Simulation summary

DFT (LDA) predicts that trigonal KNiIrCl$_6$ in P312, No. 149 (remark: doubtful) has a calculated max. energy gap near E$_F$ of 1.025 eV.